| crystal | symmetry | case | functional | remark | result | measured |
|---|---|---|---|---|---|---|
| Lu2ScGaO6 | P21/c | - | r2SCAN | - | shear modulus 91 GPa; Young's modulus 236 GPa | - |
| VSbO3 | R-3 | - | HSE06 | - | calculated band gap 2.62 eV | - |
| tetragonal SnNi₂Ti₂ | No. 136 | (101)-oriented surface, another cut, no spin | r2SCAN | - | surface energy 1.85 J/m² | - |
| Ra4Ba2Hf5TiO18 | C2/m | - | r2SCANh | - | volume 14.5 Å³ per atom | - |
| GeTeS2 | Pbcm | - | r2SCAN+rVV10 | - | least plasma energy over polarisations 0.10 eV; ratio of the second-greatest to the greatest of the three principal plasma energies 0.77; share of sunlight that a flat surface absorbs 57 %; transmittance of daylight through a film 200 nm thick 7 %; plasmonic quality −ε1/ε2 at 555 nm 0.00; reflectance at 555 nm 31 % | - |
| monoclinic VNbTiO₆ | No. 7 | transition: either | HSE06 fit to orders | - | Curie-Weiss temperature by the fit to orders in HSE06 -7 K | - |
| hexagonal GaSe (gallium(II) selenide) | No. 187 | - | PBEsol, with the gap widened to HSE06's | - | electronic permittivity with the gap widened to HSE06's 7.0; static permittivity with the gap widened to HSE06's 9.5 | - |
| cubic perovskite BaSiO3 | Pm-3m | - | r2SCAN0 | - | calculated least direct gap 4.70 eV; calculated band gap with spin-orbit coupling 4.58 eV; density 6.65 g/cm³; energy above competing phases 541 meV/atom | BaSiO3 (orthorhombic, P212121): density 4.399 g/cm³ (298 K) |
| orthorhombic BeCN₂ | No. 36 | - | HSE06 | - | calculated least direct gap 3.51 eV; density 2.71 g/cm³; energy above competing phases -53 meV/atom | - |
| orthorhombic PtCaO₃ | No. 63 | temperature: 300 | r2SCAN | - | lattice thermal conductivity in its best direction at 300 K by the Boltzmann equation in r2SCAN 46.50 W/(m K); mean lattice thermal conductivity with one isotope of each element at 300 K by the Boltzmann equation in r2SCAN 27.32 W/(m K); share of the heat-carrying phonons' scattering that is by four-phonon collisions at 300 K by the Boltzmann equation in r2SCAN 4.7 %; free path beyond which half of the heat is carried at 300 K by the Boltzmann equation in r2SCAN 48.5 nm; lattice thermal conductivity along a at 300 K by the Boltzmann equation in r2SCAN 46.50 W/(m K); lattice thermal conductivity along b at 300 K by the Boltzmann equation in r2SCAN 12.21 W/(m K) | - |
| orthorhombic AlSiP₃ | No. 62 | temperature: 600, bands: hse06, carriers: electrons, doping: 19 | AMSET without the carriers' screening of phonons (r2SCAN's bands fitted to HSE06's, with spin-orbit coupling) | - | mobility of electrons at 600 K by AMSET 123 cm²/(V s); mobility of electrons at 600 K by AMSET along the second-best axis 101 cm²/(V s); share of polar phonons in the pure crystal's scattering of electrons at 600 K 99 %; rate at which polar phonons scatter electrons in the pure crystal at 600 K 43.6 per ps; mobility with 10¹⁹ electrons per cm³ at 600 K by AMSET 97 cm²/(V s); conductivity with 10¹⁹ electrons per cm³ at 600 K by AMSET 156 S/cm | - |
| rhombohedral Ga₄Pt₂Li | No. 166 | - | r2SCAN, from the optical spectrum | - | plasma energy of the free electrons 7.84 eV | - |
| cubic Ni(NO₃)₂ (nickel dinitrate) | No. 205 | temperature: 300 | Boltzmann equation in the hybrid HSE06 | without scattering by spins | mean lattice thermal conductivity at 300 K by the Boltzmann equation in HSE06 1.98 W/(m K); lattice thermal conductivity in its worst direction at 300 K by the Boltzmann equation in HSE06 1.98 W/(m K); ratio of the best direction's lattice thermal conductivity to the worst's at 300 K by the Boltzmann equation in HSE06 1.00 | - |
| HgMo2Te4 | R-3m | - | r2SCAN+rVV10 | - | bulk modulus 37 GPa | - |
| trigonal NiS₂O₆F₂ | No. 147 | - | r2SCAN+U+rVV10 | the magnetic order is undecided | largest atomic moment 1.75 μB; magnetisation 0.17 T; lead of parallel spins over the best other order 0.0 meV per magnetic atom | - |
| CaFeH3 | Pm-3m | - | r2SCAN | - | density 3.85 g/cm³; energy above competing phases 192 meV/atom; cohesive energy 3.10 eV/atom; states at Fermi level 0.13 per eV per atom | - |